cleavage of chlorine from surface-bound SiCl$_2$OCH$_3$, with SiClOCH$_3$ and Cl both staying adsorbed, on TaSi$_2$(10-12) terminated by silicon by rev-vdW-DF2 (remark: the surface itself rearranges) → Si-Cl distance in the transition state (breaking bond) 2.58 Å, magnitude of the transition state's imaginary frequency (rigid slab) 68 cm-1, net Bader charge on the adsorbate in the transition state -0.86 e, zero-point correction to the forward barrier 0.00 eV